First-principles data

formula & case & method & remark & energy above the polar Pca2_1 film [meV per formula unit] \\
\hline
lanthanum-doped tetragonal HfO$_2$ (space group P42/nmc) with La on 12.5% of its cation sites and compensating vacancies on 3.12% of its O sites & epitaxially strained to the (001) plane of the polar phase at -2% biaxial strain, in its own lowest-energy orientation, single Hf$_{28}$La$_4$O$_{62}$ SQS & r2SCAN meta-GGA & the same calculation in r2SCAN+rVV10 missed its lab check; the polar phase is strongly distorted; the tetragonal cell is distorted, and is tetragonal only on average & -18.6 \\
strontium-doped tetragonal Hf$_{0.5}$Zr$_{0.5}$O$_2$ (space group P42/nmc) with Sr on 3.12% of its cation sites and compensating vacancies on 1.56% of its O sites & epitaxially strained to the (111) plane of the polar phase at -3% biaxial strain, in its own lowest-energy orientation, single Zr$_{16}$Hf$_{15}$SrO$_{63}$ SQS & DFT (PBEsol) & the same calculation in r2SCAN+rVV10 missed its lab check; the tetragonal cell is distorted, and is tetragonal only on average & -18.2 \\
antipolar Pbca-HfO$_2$ with 12.5% of the host cations replaced by cerium & epitaxially strained to the (001) plane of the polar phase at 0% biaxial strain, in its own lowest-energy orientation, single Hf$_{28}$Ce$_4$O$_{64}$ SQS & DFT (PBEsol) & not checked against measurements & -5.3 \\
antipolar orthorhombic (Pbca) Hf$_{0.5}$Zr$_{0.5}$O$_2$ doped with 12.5 cat.% Gd, charge-compensated by oxygen vacancies on 3.12% of the O sites & epitaxially strained to the (001) plane of the polar phase at -2% biaxial strain, in its own lowest-energy orientation, single Hf$_{14}$Zr$_{14}$Gd$_4$O$_{62}$ SQS & DFT-LDA & not checked against measurements & -30.2 \\
Sn-doped monoclinic Hf$_{0.5}$Zr$_{0.5}$O$_2$ (P21/c) with 6.25% of cation sites substituted & epitaxially strained to the (001) plane of the polar phase at +2% biaxial strain, in its own lowest-energy orientation, single Hf$_{15}$Zr$_{15}$Sn$_2$O$_{64}$ SQS & HSE06 on r²SCAN+rVV10 geometries & not checked against measurements & -88.2 \\
yttrium-doped ZrO$_2$, monoclinic P21/c polymorph, 12.5% cation-site substitution, 3.12% of O sites vacant as compensation & epitaxially strained to the (001) plane of the polar phase at 0% biaxial strain, in its own lowest-energy orientation, single Zr$_{28}$Y$_4$O$_{62}$ SQS & DFT-LDA & not checked against measurements; a more distorted form of the stress-free polar phase is lower & -25.7 \\
magnesium-doped tetragonal HfO$_2$ (space group P42/nmc) with Mg on 6.25% of its cation sites and compensating vacancies on 3.12% of its O sites & epitaxially strained to the (001) plane of the polar phase at -2% biaxial strain, in its own lowest-energy orientation, single Hf$_{30}$Mg$_2$O$_{62}$ SQS & DFT-LDA & the same calculation in r2SCAN+rVV10 missed its lab check; the tetragonal cell is distorted, and is tetragonal only on average & -7.0 \\